clean rutile TiO2(110) slab, ordered monolayer of the thiol C2H6S (R-SH → RS* + H*, R = ethyl, H* on a surface anion), molecules packed at 5.23 per nm², 2 to a cell by r²SCAN+rVV10 on rev-vdW-DF2 geometries (remark: not checked against measurements; sensitive to the slab's thickness; not every molecule is bonded to the surface; protons moved, so the layer isn't quite the equation's product) -> average reaction energy per adsorbate (uncoated surface and gas as reference, negative = favourable) -0.84 eV
InGaZnO4 in P2/m, Ga on Zn's site next to a vacancy of Zn, with its cations ordered, net spin 1 μB at charge +2 and 0 μB at charge +1 by DD-r²SCAN + one-dimensional multiphonon theory with HSE06 coupling (remark: one charge is never the lowest (negative U); other routes probably dominate; such values missed their lab check badly, and real capture can be far faster) -> direct non-radiative multiphonon capture cross-section for electrons at 300 K, defect initially in charge state +2 6.2e-16 cm²
Ta substituting for Si at the (113) twin boundary in C54 TiSi2, one solute atom per 0.72 nm², with a the shortest axis and c the longest by RPBE (remark: not checked against measurements; the fracture surfaces are metastable) -> Rice-Wang embrittlement energy per solute atom, signed negative for embrittlers and positive for cohesion enhancers, solute not redistributed after cleavage 0.96 eV
non-crystalline CaMgSi2O6, reaction Mg-O + NH3 → Mg-NH2 + H-O of one molecule with one Mg-O bond, a single representative Mg–O bond, 1.99 Å, whose attacked Mg has 5 O nearest neighbours and whose leaving O has 1 Si, 1 Mg and 1 Ca at angles of 101° and 114° to it by r²SCAN on r²SCAN+rVV10 geometries (remark: not checked against measurements; a learned potential made the glass; other bonds change too; the search is unsure in glasses with a metal) -> reactant complex energy with respect to the isolated molecule and the empty glass 0.13 eV
sapphire (Al2O3), Ta interstitial defect, charge +1, spin 1, about S6 symmetry, nucleus: Al with 6 O at 1.79 to 2.23 Å, 2.3 Å from the atom with the most spin, mean of 2 alike by DD-PBE0 on HSE06 geometries -> aluminum-27 nuclear quadrupole coupling eQV_zz/h -13.8 MHz, integrated spin magnetization in the atom's Voronoi volume 0.023 electrons
ZnF2(110) facet, ligand transfer F* + NbCl5 → Cl* + NbFCl4, which hands Cl to a top Zn atom (originally bonded to 5 F), surface area of 1.65 nm² per cell by ωB97M-V//r²SCAN+rVV10 (remark: not checked against measurements; the product has a lower form) -> energy of reaction between the separated reactants and the separated products -0.04 eV, E_des of the gaseous product 1.82 eV
a shorted capacitor of polar (Pca21) Hf0.5Zr0.5O2 (001) between W(110) electrodes, 8 cation planes thick, ordered alloy, bcc W strained to fit the film, abrupt single-domain model, polarization counted from cubic fluorite, with Nb in place of the metal of the electrode's first plane at its top interface, polarized toward the top interface by LDA on r²SCAN+rVV10 geometries (remark: the same calculation in HSE06 missed its lab check) -> n-type Schottky barrier with polarisation pointing away from the interface 1.16 eV, Φ_n (P pointing toward the interface) 0.96 eV, hole barrier Φ_h at the interface with negative bound polarization charge 2.84 eV, hole Schottky barrier height with polarization pointing toward the interface 3.04 eV
clean AlN(11-20) slab, reaction AlCl3(g) → AlCl2* + Cl* (dissociative adsorption; AlCl2 goes to the N atom and Cl to the Al atom) at two bonded surface atoms (bare Al and bare N), in-plane supercell area of 1.07 nm² by r²SCAN+rVV10 -> Δμ⊥ of the cell (outward), products adsorbed relative to the surface before the step -0.44 e Å
hydroxylated (101) face of α-cristobalite SiO2 with 4.9 OH nm⁻² present as single silanols, band of the Si-O stretch of O bonded to Mg and Si (the lower in wavenumber of 2 such; one mode per cell) at the reacting site before the step Mg-O-H* + Hf(NMe2)4 → Mg-O-Hf(NMe2)3* + HNMe2 (earlier: MgCp2 binds at O-H and loses Cp as CpH, then H2O replaces the grafted group's Cp with OH, releasing CpH), in-plane cell area of 1.6 nm² by r²SCAN+rVV10 (remark: other bonds also changed, which the equation doesn't show) -> mean bond distance of the stretching bonds 1.581 Å, Cartesian interatomic force constant along the bond 34.5 eV/Å², band composition (share of the assigned motion) 78 %
orthorhombic Ni2Si in No. 62, substitutional Fe on the Si site, element-rich limits at μ_i = μ_i(pure element) or where a vacancy formation energy reaches zero, other compounds neglected by optB86b-vdW on r²SCAN geometries (remark: not checked against measurements) -> defect formation energy of dissolved Fe, Ni-rich chemical potentials, bulk Fe reference 0.08 eV, defect formation energy of dissolved Fe, Si-rich chemical potentials, bulk Fe reference 1.69 eV
In_i in amorphous La2Si2O7, in charge state +1, mean value across supercells by HSE06 on r²SCAN geometries (remark: not checked against measurements; a learned potential made the glass; a lower path may be missing) -> energy barrier to migrate 10 Å from the most stable site 2.54 eV
AlH3(N(CH3)3) adsorbed on Al-terminated Al3Ta(110) precovered with 7.2 Br per nm², in-plane cell area 1.4 nm² by rev-vdW-DF2 (remark: the surface itself rearranges; the layer has a lower arrangement that the search missed; may include a further rebuilding of the surface) -> net QTAIM charge on the adsorbate 0.02 e, adsorption-induced work function change -1.02 eV, harmonic ν_max of the adsorbate 3060 cm⁻¹
reaction of Co(acac)2 with SiH2I2 in the gas phase to give Co(acac)I and SiH2IOC(CH3)(CHC(CH3)(O)), acac: acetylacetonate by transition-state theory with Eckart tunneling on PBE0-D3(BJ)//ωB97X-D3(BJ) (remark: not checked against measurements) -> log10 k at 100 °C (high-pressure limit, k in cm³ molecule⁻¹ s⁻¹) -18.3, log10 k at 200 °C (high-pressure limit, k in cm³ molecule⁻¹ s⁻¹) -17.9, log10 k at 300 °C (high-pressure limit, k in cm³ molecule⁻¹ s⁻¹) -17.6, log10 k at 400 °C (high-pressure limit, k in cm³ molecule⁻¹ s⁻¹) -17.3
pristine copper (111) substrate, intact adsorbed SiMe2(OMe)2, adsorbate coverage of 1.14 per nm² by r²SCAN on r²SCAN+rVV10 geometries -> work function of the adsorbate-covered surface 3.16 eV
F⁻-induced Hf–O bond scission in the HfO2 model cluster Hf(OH)3-OHf(OH)3 in water, 6 additional explicit water molecules, 1 M etchant, pathway in which the metal first binds the incoming group by r²SCAN-D4/SMD//B3LYP-D4 (remark: this method missed its lab check; the metal has fewer neighbors than in many solids, so may react far more easily than its film; the metal may hold too few waters; ωB97M-V's barriers on metals are below measured ones; forms with a further bridge, which can be much lower, were left out) -> Gibbs free energy of activation ΔG‡ at 25 °C for the greatest climb from the reactants or any previously reached minimum 43.0 kJ mol⁻¹, log10(k_Eyring/s⁻¹) per bond at 25 °C with 1 mol/L etchant 5.3
monoclinic ZrO2, substitutional Ni on the Zr site, charge +1, spin 1/2, about C1 symmetry, nucleus: Ni with 6 O at 1.84 to 2.05 Å, part of the defect, 1.93 Å from the atom with the most spin by r²SCAN on HSE06 geometries (remark: transition-metal guests' couplings missed their lab check; a lower, rearranged state exists; the orbital term is left out, and may be large) -> ⁶¹Ni anisotropic hyperfine interaction constant b (A_∥ = a + 2b) -1.80 MHz
the gas-phase protolysis Hf(N(CH3)2)3Cp + HCOOH → Hf(N(CH3)2)3(HCOO) + CpH by ωB97X-D3(BJ) -> S(products) − S(reactants) at 298 K and 1 bar 7.0 J/(mol K), ΔZPVE from reactants to products -3.0 kJ mol⁻¹
amorphous Ga-Zn oxide (Ga:Zn = 1:5), Zn atom (neighbours O at 1.92, 1.96, 1.99 and 2.10 Å; nearest metal Zn at 2.77 Å; 4.54 Å from the defect) at an O vacancy with one H 3.4 Å away (charge 0; as H on metal; the missing O was bonded to 1 Ga and 3 Zn; the metals nearest to the vacant site are Ga at 1.6 Å, Zn at 1.9 Å, Zn at 2.4 Å, Zn at 2.5 Å and Zn at 3.3 Å) by r2SCAN (remark: not checked against measurements; a learned potential made the glass; the structure isn't a minimum in HSE06; the isotropic part lacks core polarization; this form is never the stable one in HSE06) -> isotropic ⁶⁷Zn hyperfine coupling constant 8.7 MHz, ⁶⁷Zn hyperfine principal value (smallest in magnitude) 7.6 MHz, intermediate-magnitude principal component of the zinc-67 hyperfine interaction 8.0 MHz, largest-magnitude principal component of the zinc-67 hyperfine interaction 10.7 MHz
SiMe3Cl adsorbed on hydroxylated MgO(111), with 13.1 bridging OH per nm², coverage 1.09 per nm², intact by r²SCAN+rVV10 -> net atoms-in-molecules (Bader) charge on the adsorbate -0.01 e, ΔE_vac on adsorption -0.02 eV
Si dangling bond (backed by two Si and one Ge) with added H near the interface of nitrided SiO2 on Si0.75Ge0.25(110) strained to Si, Si0.75Ge0.25 side of interface 1, d = 0.7 Å by r2SCAN (remark: one site in one model; a lower structure may be missing; the same calculation in HSE06 missed its lab check) -> E_pass (vs. H2 molecules, E_F at Si0.75Ge0.25 midgap, exothermic if negative) -1.10 eV
single W adatom on Cu(1 ML, pseudomorphic)/Rh(111) by PBEsol (remark: the adatom is metastable, as it's lower once it enters or rearranges the surface; it's partly embedded in the top layer; the added element's arrangement is assumed) -> distance to the closest Rh atom at the energetically most favorable site 2.23 Å, Δz from the clean surface's topmost atom, at the most stable binding site 0.10 Å, Bader charge q in the most favorable site 0.76 e, absolute value of the Hirshfeld-projected spin moment on the adatom, most stable site 0.00 μB
fluorinated m-HfO2(001) with 7.6 bridging F/nm², Cl atom (bonded to Cl, and to Hf of the surface) of intact adsorbed Cl2, adsorbate coverage of 0.95 per nm² by r²SCAN ΔSCF on r²SCAN+rVV10 geometries (remark: its lab check passed, but had no case like this; one of several forms of this termination; the surface is metastable, as it has a lower form; less sure, as electrons probably drifted into a level that the hole pulls down) -> Cl 2p3/2 binding energy (referenced to the vacuum level of the adsorbate-free surface, calibrated to one measured line) 206.93 eV
niobium at the coincidence-lattice interface of rhodium (111) with the tantalum-terminated (0001) face of WC-type TaN, lowest-energy site, one solute atom per 1.00 nm², 16:13 surface unit cell match, twist angle 13.9°, TaN strain 1.5% and 1.5% by r2SCAN (remark: an idealized interface, with no sites tried inside the TaN) -> d_min(Nb-Rh) at the Nb solute 2.66 Å, QTAIM charge of the Nb solute 1.49 e, Hirshfeld-partitioned magnetic moment of solute Nb 0.00 μB, Voronoi atomic volume of segregated Nb 13.9 Å3
O vacancy in the near-interface region of amorphous HfO2 on a single WS2 layer, layer: amorphous HfO2, distance from interface 2: 6.1 Å, bonded atoms: 3 Hf by TASK (remark: one site in one model; shallow levels aren't counted; a nearby site is lower; a lower state of another sort isn't counted; a lower structure may be missing) -> equilibrium defect charge for any Fermi-level position within the band gap of monolayer WS2 2 e